Computed values

Within DFT-r2SCAN, strontium cadmium antimonide (SrCd2Sb2) (space group P-3m1, #164) (on the lattice of SrZn2Sb2) is found to have a mean distance to the nearest neighbour of 2.879 Å and a mean distance from the Cd site to its 4 nearest neighbours of 2.826 Å.

Within DFT-PBEsol, Al4P2AsSb (space group Pmm2, #25) (+2% uniaxial strain along [010], other dimensions held) is found to have a mean distance to the nearest neighbour of 2.449 Å, a shortest distance from Al to its first shell of neighbours of 2.414 Å and a longest distance from Al to its first shell of neighbours of 2.642 Å.

Within DFT (LDA), a sheet of MoSSe (+1.6% uniaxial strain in its plane, at right angles to a shortest lattice vector) is found to have a mean distance to the nearest neighbour of 2.425 Å, a height between the outermost atoms of 3.201 Å, a shortest distance from Se to its first shell of neighbours of 2.500 Å, a longest distance from Se to its first shell of neighbours of 2.513 Å and a transverse strain in the plane of -0.333 %.

PbIn (space group R-3m) (on the lattice of HgIn) was studied in DFT-PBEsol, where its mean distance to the nearest neighbour equals 3.021 Å and its mean distance from the Pb site to its 6 nearest neighbours equals 3.021 Å.

Within DFT-PBEsol, Ni2CuAl3 (space group Pm) (+1.5% biaxial strain in the (100) plane, other dimensions held) is found to have a mean distance to the nearest neighbour of 2.473 Å, a shortest distance from Cu to its first shell of neighbours of 2.520 Å and a longest distance from Cu to its first shell of neighbours of 2.831 Å.

Within PBE+D3(BJ), CdI2-type stannic selenide (+2.25% shear strain between [11-20] and [1-100]) is found to have a mean distance to the nearest neighbour of 2.713 Å, a shortest distance from Sn to its first shell of neighbours of 2.713 Å and a longest distance from Sn to its first shell of neighbours of 2.741 Å.

A 2D sheet of NbTaO2Se2 was studied in DFT-PBE, where its mean distance to the nearest neighbour equals 2.270 Å, its height between the outermost atoms equals 3.392 Å, its lattice constant a equals 3.235 Å, its lattice constant b equals 5.576 Å and its mean distance from the O site to its 3 nearest neighbours equals 2.101 Å.

Within DFT-PBE, LaAl2C (space group P6222) (on the lattice of LaAl2B) is found to have a mean distance to the nearest neighbour of 2.418 Å and a mean distance from the C site to its 4 nearest neighbours of 2.182 Å.

Within DFT-r2SCAN, cadmium zinc oxide (CdZn2O3) (space group Cm, #8) (+1.5% shear strain between [100] and [010]) is found to have a mean distance to the nearest neighbour of 2.005 Å, a shortest distance from Cd to its first shell of neighbours of 2.169 Å and a longest distance from Cd to its first shell of neighbours of 2.208 Å.

BiInNF (space group P3m1, #156) (on the lattice of AuBiNF) was studied in PBE+D3(BJ), where its mean distance to the nearest neighbour equals 2.141 Å and its mean distance from the In site to its 3 nearest neighbours equals 2.108 Å.

Within DFT-PBEsol, FeCoAs2 (space group Pmn21) (+2.4% biaxial strain in the (001) plane, other dimensions held) is found to have a mean distance to the nearest neighbour of 2.311 Å, a shortest distance from Fe to its first shell of neighbours of 2.315 Å and a longest distance from Fe to its first shell of neighbours of 2.912 Å.

Within DFT-PBE, ordered Sc0.75Ga0.25N (space group Cmmm, #65) (on the lattice of Sc3InN4) is found to have a mean distance to the nearest neighbour of 2.256 Å and a mean distance from the Ga site to its 6 nearest neighbours of 2.276 Å.

AlGa6As6Sb (space group Cm, #8) (+1.6% biaxial strain in the (001) plane, other dimensions held) was studied in DFT-PBEsol, where its mean distance to the nearest neighbour equals 2.495 Å, its shortest distance from Ga to its first shell of neighbours equals 2.482 Å and its longest distance from Ga to its first shell of neighbours equals 2.646 Å.

A 2D sheet of SnHfSeS3 (+1.6% uniaxial strain in its plane, at right angles to a shortest lattice vector, other dimensions held) was studied in DFT-PBE, where its mean distance to the nearest neighbour equals 2.584 Å, its height between the outermost atoms equals 3.245 Å, its shortest distance from Sn to its first shell of neighbours equals 2.583 Å and its longest distance from Sn to its first shell of neighbours equals 2.683 Å.

Within DFT-PBEsol, a 2D sheet of ordered HfTe1.5S1.5 (+1% biaxial strain in its plane) is found to have a mean distance to the nearest neighbour of 2.539 Å, a height between the outermost atoms of 6.397 Å, a shortest distance from S to its first shell of neighbours of 2.094 Å and a longest distance from S to its first shell of neighbours of 2.558 Å.

Within DFT-r2SCAN, La2BeSb2S (space group P-6m2, #187) (on the lattice of BeLa2Sb2Se) is found to have a mean distance to the nearest neighbour of 2.737 Å and a mean distance from the S site to its 6 nearest neighbours of 3.300 Å.

Within DFT-PBE, CrMoN2 (space group P3m1) (-3% uniaxial strain along [1-100], other dimensions held) is found to have a mean distance to the nearest neighbour of 2.036 Å, a shortest distance from Mo to its first shell of neighbours of 2.038 Å and a longest distance from Mo to its first shell of neighbours of 2.174 Å.

CsPbIClBr (space group Pmmm) (+4.5% shear strain between [010] and [100]) was studied in DFT-PBEsol, where its mean distance to the nearest neighbour equals 3.137 Å, its shortest distance from Cl to its first shell of neighbours equals 2.802 Å and its longest distance from Cl to its first shell of neighbours equals 2.802 Å.

fluorite-type CuAl2 (+3% biaxial strain in the (001) plane, other dimensions held) was studied in DFT-PBEsol, where its mean distance to the nearest neighbour equals 2.531 Å, its shortest distance from Al to its first shell of neighbours equals 2.531 Å and its longest distance from Al to its first shell of neighbours equals 2.531 Å.

Within DFT-PBE, iridium platinum silicide (IrPtSi2) (space group Pmc21, #26) (on the lattice of IrNiSi2) is found to have a mean distance to the nearest neighbour of 2.371 Å and a mean distance from the Pt site to its 10 nearest neighbours of 2.603 Å.

Within DFT-PBEsol, FeB-type titanium monosilicide (space group Pnma, #62) (+3% biaxial strain in the (100) plane, other dimensions held) is found to have a mean distance to the nearest neighbour of 2.527 Å, a shortest distance from Si to its first shell of neighbours of 2.448 Å and a longest distance from Si to its first shell of neighbours of 2.773 Å.

molybdenum rhenium sulfide (MoReS4) (space group Cm, #8) (+1% biaxial strain in the (100) plane, other dimensions held) was studied in PBE+D3(BJ), where its mean distance to the nearest neighbour equals 2.389 Å, its shortest distance from Mo to its first shell of neighbours equals 2.401 Å and its longest distance from Mo to its first shell of neighbours equals 2.452 Å.

Within DFT-PBE, CsRbMg2Br6 (space group P-6m2) (on the lattice of CsRbMg2Cl6) is found to have a mean distance to the nearest neighbour of 2.843 Å and a mean distance from the Br site to its 2 nearest neighbours of 2.636 Å.

Al4NPAs2 (space group Cm, #8) (+3% biaxial strain in the (001) plane, other dimensions held) was studied in DFT-r2SCAN, where its mean distance to the nearest neighbour equals 2.199 Å, its shortest distance from P to its first shell of neighbours equals 2.340 Å and its longest distance from P to its first shell of neighbours equals 2.469 Å.

silver indium nitride (AgIn2N) (space group P4/mmm, #123) (on the lattice of AgLi2N) was studied in DFT-PBEsol, where its mean distance to the nearest neighbour equals 1.977 Å and its mean distance from the In site to its 2 nearest neighbours equals 1.954 Å.

NiNb2O6 (space group P-1) (on the lattice of NiV2O6) was studied in DFT-PBEsol, where its mean distance to the nearest neighbour equals 1.827 Å and its mean distance from the Nb site to its first shell of neighbours equals 1.857 Å.

hafnium zirconium nitride (HfZr2N3) (space group P-3m1, #164) (on the lattice of HfTi2N3) was studied in DFT-r2SCAN, where its mean distance to the nearest neighbour equals 2.161 Å and its mean distance from the Zr site to its 6 nearest neighbours equals 2.185 Å.

Sr4Sn3 intermetallic (space group I-43d, #220) (on the lattice of Sr4Bi3) was studied in DFT-PBE, where its mean distance to the nearest neighbour equals 3.435 Å and its mean distance from the Sn site to its 8 nearest neighbours equals 3.540 Å.

Within DFT-PBE, zinc monosulfide (space group Fm-3m, #225) (on the lattice of AsS) is found to have a mean distance to the nearest neighbour of 2.681 Å and a mean distance from the Zn site to its 6 nearest neighbours of 2.681 Å.

TaAl intermetallic (space group Cmmm, #65) (on the lattice of WAl) was studied in DFT-r2SCAN, where its mean distance to the nearest neighbour equals 2.687 Å and its mean distance from the Ta site to its 14 nearest neighbours equals 2.884 Å.

Within DFT-r2SCAN, hafnium germanate (space group I41/a, #88) (+2.25% shear strain between [100] and [001]) is found to have a mean distance to the nearest neighbour of 1.831 Å, a shortest distance from Hf to its first shell of neighbours of 2.114 Å and a longest distance from Hf to its first shell of neighbours of 2.279 Å.

ordered TiSi0.5Ge0.5 (space group C2/m, #12) (+5.4% shear strain between [001] and [010]) was studied in DFT-r2SCAN, where its mean distance to the nearest neighbour equals 2.578 Å, its shortest distance from Si to its first shell of neighbours equals 2.578 Å and its longest distance from Si to its first shell of neighbours equals 2.968 Å.